Calculated properties

| formula | space group | system | measured | method | result |
|---|---|---|---|---|---|
| tetragonal MoNi2Si2 | P4/mbm | As at the Si position (As_Si), 1 out of 12 | - | HSE06 | substitution energy 1.34 eV |
| ZnTe | F-43m | W substituting for Zn, 1 in 16 | undoped ZnTe (F-43m): band gap = 2.26 eV (bulk) | HSE06 | calculated widest gap in the density of states around E_F 1.168 eV; calculated HOMO-LUMO energy gap ΔE_HL 1.168 eV |